DFT results

We ran r²SCAN+rVV10 with HSE06 band edges on wurtzite-derived Mg₂PN₃(100)/cubic perovskite strontium manganite (111) and found that its valence offset (film less substrate) is 1.00 eV and its conduction offset (film less substrate) is 4.20 eV.